Computed values

When Y₄As₃Te (P6₃/mmc) is calculated with r2SCAN+rVV10, the hyperbolic spectral bandwidth Δ(ħω) is 0.25 eV and the absorptive part ε2 of the interband dielectric function averaged from 800 to 2500 nm is 12. We ran r2SCAN meta-GGA on IrW₃Ta₄ (Pmmm) and found that its hyperbolic spectral bandwidth Δ(ħω) is 0.00 eV and its absorptive part ε2 of the interband dielectric function averaged from 800 to 2500 nm is 45. We ran r2SCAN meta-GGA on ZnNi₄Ca₂Sb₃ (P-4m2) and found that its hyperbolic spectral bandwidth Δ(ħω) is 0.00 eV and its absorptive part ε2 of the interband dielectric function averaged from 800 to 2500 nm is 25. When Mg4RhCu3 (P4/mmm) is calculated with r2SCAN meta-GGA, the hyperbolic spectral bandwidth Δ(ħω) is 0.00 eV and the absorptive part ε2 of the interband dielectric function averaged from 800 to 2500 nm is 32. When SnAg₃Sb (P2₁/m) is calculated with r2SCAN meta-GGA, the hyperbolic spectral bandwidth Δ(ħω) is 0.00 eV and the absorptive part ε2 of the interband dielectric function averaged from 800 to 2500 nm is 52. When NiCu5Zn (Cm) is calculated with r2SCAN meta-GGA, the hyperbolic spectral bandwidth Δ(ħω) is 0.00 eV and the absorptive part ε2 of the interband dielectric function averaged from 800 to 2500 nm is 17. We ran r2SCAN meta-GGA on BaPtCuGa5 (Imm2) and found that its hyperbolic spectral bandwidth Δ(ħω) is 0.00 eV and its absorptive part ε2 of the interband dielectric function averaged from 800 to 2500 nm is 44. We ran r2SCAN meta-GGA on BaMg6Ge2 (P4/mmm) and found that its hyperbolic spectral bandwidth Δ(ħω) is 0.00 eV and its absorptive part ε2 of the interband dielectric function averaged from 800 to 2500 nm is 30.